Simulation summary

Within HSE06 hybrid DFT, orthorhombic Sr₂MnZrSe₅ (Cmc2₁) is found to have a calculated minimum direct band gap of 1.29 eV.
Within r2SCAN+rVV10 shifted to the HSE06 gap, (N2H5)(BF4) (C2/c) is found to have a photon energy at which the direct absorption coefficient reaches 1 μm⁻¹ of 8.85 eV, a calculated absorption edge offset above Eg of 0.56 eV, a photon energy at which the direct absorption coefficient reaches 10 μm⁻¹ of 10.24 eV, a direct absorption coefficient at 589 nm of 0.00 per μm and a maximum theoretical PV efficiency for a 0.5-micrometer-thick absorber (direct absorption only) of 0.0 %.
Within r2SCAN+U+rVV10, α-FeC₂O₄·2H₂O is found to have an elastic constant C44 of 11.3 GPa, an elastic constant C55 of 10.9 GPa, an elastic constant C66 of 6.9 GPa, an elastic constant C15 of 1.1 GPa, an elastic constant C25 of 0.6 GPa and an elastic constant C35 of 5.0 GPa.
Within r2SCAN+U, monoclinic NaCrF₄ (P2₁/c) is found to have an electron effective mass along c of 1.5 mₑ and an electron effective mass along b of 1.6 mₑ.